[DD-r²SCAN] anatase TiO2 (space group I41/amd), Cr on Ti's site, net spin 2 μB at charge 0 and 3 μB at charge -1 (remark: the carrier changes its orbital on the way; the host also self-traps holes; from an extrapolated curve; such barriers missed their lab check, and real ones can be far lower): classical hole-capture energy barrier from the crossing of the configuration-coordinate curves, initial charge -1 = 0.16 eV